DFT-HSE06 predicts that Zr2InZn in P4/mmm, no. 123 has a V/N of 20.1 Å³ per atom. r2SCAN+SOC predicts that AgAlSe2 in P-4m2, no. 115 ((001) plane strained biaxially by -1.5%) has an E_strain of 2.392 meV/atom and a half-trace of the in-plane stress tensor (compression negative) of -1.044 GPa.